First-principles data

1. Pt3TeSe5 (space group P3m1, #156), ε_biax = +3% in the (0001) plane: PBE (remark: doubtful: the average over energy may be far from the value at the Fermi level itself, and can even change the other way) mean density of states in a window of roughly ±0.2 eV centred on EF 0.277 states/eV per atom
2. AlGaNP (space group Pm, #6): PBE mean density of states in a window of roughly ±0.2 eV centred on EF 0.073 states/eV per atom
3. PbAl3Pd4 (space group R3, #146): PBEsol mean density of states in a window of roughly ±0.2 eV centred on EF 0.208 states/eV per atom
4. hcp Ta: r²SCAN mean density of states in a window of roughly ±0.2 eV centred on EF 1.221 states/eV per atom, average Fermi velocity 5.050 10⁵ m/s
5. WPI (space group P-6m2, #187), under 2 GPa: PBE+D3(BJ) mean density of states in a window of roughly ±0.2 eV centred on EF 0.509 states/eV per atom
6. GaLi2BC2 (space group P-6m2, #187): LDA mean density of states in a window of roughly ±0.2 eV centred on EF 0.105 states/eV per atom
7. RhHfGe (space group P-62m, #189), under 2 GPa: PBEsol mean density of states in a window of roughly ±0.2 eV centred on EF 0.639 states/eV per atom
8. Ge3C (space group P-4m2, #115): PBE (remark: doubtful) mean density of states in a window of roughly ±0.2 eV centred on EF 0.106 states/eV per atom
9. δ′-NbN: SCAN mean density of states in a window of roughly ±0.2 eV centred on EF 0.177 states/eV per atom, average Fermi velocity 4.631 10⁵ m/s
10. CdAuLu6 (space group Pm-3, #200): LAK mean density of states in a window of roughly ±0.2 eV centred on EF 0.944 states/eV per atom
11. B2 CdCa (space group Pm-3m, #221): PW91 mean density of states in a window of roughly ±0.2 eV centred on EF 0.672 states/eV per atom
12. BiCs3 (space group P63/mmc, #194): PBE (remark: doubtful: the average over energy may be far from the value at the Fermi level itself, and can even change the other way) mean density of states in a window of roughly ±0.2 eV centred on EF 0.121 states/eV per atom